Simulation summary

Mg12Zn3TcTe16 (I-43m) | r²SCAN+rVV10 | formation energy from the elements: -0.80 eV per atom